With DFT (r2SCAN), we obtain for the (010) Ru<sub>5</sub>Pt<sub>2</sub> surface (space group Immm) (5.7 Å thick) an electron work function of 4.96 eV.

Calculations on a (11-20) surface slab of BaCu<sub>2</sub>Al (film thickness ~13 Å, plane indexed on the ordered lattice) with DFT (r2SCAN) (remark: doubtful) yield a mean density of states in a window of roughly ±0.2 eV centred on E<sub>F</sub> of 0.696 states/eV per atom.

Calculations on the (101) surface of InGa2Te4 (space group I-42m) (10.9 Å film) with r2SCAN+SOC (remark: doubtful: it includes the strain energy of another functional's geometry) yield a surface energy γ of 0.25 J m-2.

With DFT (PBEsol), we obtain for the (100) ZnInNO surface (space group Pca2<sub>1</sub>) (8.8 Å thick) a computed lowest direct bandgap of 0.556 eV.

Calculations on a neutral I vacancy (site 2 of 4) in a sheet of ZrTiI4 (36-atom cell, from the pure elements) with DFT (r2SCAN) yield a formation energy E<sub>f</sub> of 2.60 eV.

Calculations on the (100) MoPt<sub>4</sub> surface (space group I4/m) (9.3 Å thick) with hybrid DFT (HSE06) (remark: doubtful: it includes the strain energy of another functional's geometry) yield a surface energy γ of 2.69 J m-2.

Calculations on a neutral Ti vacancy in TiNi<sub>4</sub>Au (space group F-43m) (supercell of 24 atoms) with DFT (r2SCAN) yield an average nearest-neighbor outward relaxation at the defect site of 0.005 angstrom and a maximum host-atom displacement of 0.038 angstrom.

Calculations on Sr<sub>2</sub>NH (space group Fd-3m) with DSH yield a computed electronic band gap of 3.01 eV.

Calculations on a Ni-for-Au substitution in beta-Ti<sub>3</sub>Au (space group Pm-3n) (x_Ni = 12.5%) with DFT (r2SCAN) yield a mean density of states in a window of roughly ±0.4 eV centred on E<sub>F</sub> of 1.046 states/eV per atom.

With DFT (PBEsol), we obtain for N substituting for O (next to 1 Zn) in Sr2ZnO3 (space group Immm) (1 in 15) a net magnetic moment of the simulation cell (spin only) of 1 Bohr magnetons and a largest single-site spin moment (m<sub>max</sub>) of 0.499 Bohr magnetons.

With DFT (r2SCAN), we obtain for TiTaMoAl (space group P4mm) a mean density of states in a window of roughly ±0.4 eV centred on E<sub>F</sub> of 0.521 states/eV per atom.

With PET-OMat-S (machine-learned potential), we obtain for the (100) SrRuIrGa<sub>2</sub> surface (space group I-4m2) (6.4 Å thick) a surface energy γ of 1.34 J m-2.

Calculations on InSn5Ge6Si4 (space group P1) (far pair) with CHGNet 0.3.0 (machine-learned potential) (remark: doubtful: it relaxed to a cell whose proportions differ from the given one's by over 8%) yield a pair interaction energy E<sub>int</sub> (negative values indicate attraction) of 0.128 eV.

Calculations on a Rh-for-Ta substitution in orthorhombic LaTaO<sub>4</sub> (1-in-4 replacement) with PET-OMat-S (machine-learned potential) yield a substitution energy of 8.83 eV.

With DFT (PBEsol), we obtain for Ir<sub>2</sub>CoZn (space group R3m) (remark: without LO-TO splitting) a highest Γ-point phonon frequency of 285 cm-1.

Calculations on a neutral O vacancy (4-fold site) in argyrodite Li<sub>6</sub>PO<sub>5</sub>Br (supercell of 52 atoms) with HISS yield a computed width of the largest electronic gap close to E<sub>F</sub> of 6.588 eV and a computed energy of the lowest unoccupied state relative to the highest occupied state of 6.588 eV.

With PET-OMat-S (machine-learned potential), we obtain for Cr4Al (space group I4/m) a min. optical phonon freq. at Γ (imag. as negative) of 209.9 cm-1.

With DFT (r2SCAN), we obtain for V2W7 (space group P-3m1) a formation energy of -0.08 eV per atom.

Calculations on the (010) Sr<sub>2</sub>Pd<sub>2</sub>Ga surface (space group C2/c) (11.9 Å thick) with DFT (PBEsol) yield a surface energy γ of 0.91 J m-2.

Calculations on the (101) CeRuAsO surface (space group P4/nmm) (7.2 Å thick) with PBEsol+SOC yield a surface energy γ of 1.63 J m-2.

Calculations on Ba5Zn6 (space group P-6m2) with DFT (r2SCAN) yield a mean atomic volume of 31.0 A^3/atom.

With DFT (PBEsol), we obtain for neutral Ge on the Rh site in ordered Ba<sub>0.5</sub>Ca<sub>0.5</sub>RhGe (space group P4mm) (supercell of 24 atoms) a mean density of states in a window of roughly ±0.4 eV centred on E<sub>F</sub> of 0.600 states/eV per atom.

With DD-RSH-CAM, we obtain for a Fe-for-Sn substitution in ordered Sn<sub>0.25</sub>Ge<sub>0.25</sub>Si<sub>0.5</sub>O<sub>2</sub> (space group P2) (1-in-4 replacement) (remark: doubtful) a computed width of the largest electronic gap close to E<sub>F</sub> of 4.175 eV.

Calculations on BaAgF<sub>6</sub> (space group R-3m) with SevenNet-0 (machine-learned potential) (remark: without LO-TO splitting) yield a highest Γ-point phonon frequency of 429 cm-1.

With HSEsol+SOC, we obtain for the (110) SrRhZn surface (space group Pnma) (7.7 Å thick) a mean density of states in a window of roughly ±0.2 eV centred on E<sub>F</sub> of 0.407 states/eV per atom.

With PET-OMAD-S (machine-learned potential), we obtain for ordered Zr<sub>2</sub>Se<sub>0.75</sub>S<sub>0.25</sub> (space group Imm2) a mean atomic volume of 20.8 A^3/atom.

Calculations on CuIn<sub>2</sub> (space group I4<sub>1</sub>/acd) with r2SCAN+SOC yield a mean density of states in a window of roughly ±0.4 eV centred on E<sub>F</sub> of 0.283 states/eV per atom.

Calculations on MnFe<sub>2</sub>Ni<sub>4</sub>Ga (space group Amm2) with DFT (r2SCAN) (remark: doubtful: the cell and its end members may not have kept one structure) yield a ΔE<sub>mix</sub> vs. P-6m2 MnFe<sub>6</sub>Ga and P-6m2 MnNi<sub>6</sub>Ga of -50.36 meV per atom.

With hybrid DFT (HSE06), we obtain for V<sub>2</sub>CuGa (space group P2<sub>1</sub>/m) (remark: doubtful: it includes the strain energy of another functional's geometry) a formation energy of -0.16 eV per atom.

With DFT (r2SCAN), we obtain for the (100) Fe<sub>5</sub>Pd<sub>7</sub> surface (space group C2/m) (19.8 Å thick) a mean density of states in a window of roughly ±0.2 eV centred on E<sub>F</sub> of 0.649 states/eV per atom, a spin polarization near the Fermi level of -59.96 % and a largest single-site spin moment (m<sub>max</sub>) of 3.474 Bohr magnetons.

Calculations on AgBr<sub>3</sub> (space group R-3m) with SCAN+rVV10 (remark: doubtful: it includes the strain energy of another functional's geometry) yield a formation energy of -0.40 eV per atom.

Calculations on ScPd (space group Pm-3m) with r2SCAN+SOC yield a mean density of states in a window of roughly ±0.4 eV centred on E<sub>F</sub> of 0.635 states/eV per atom.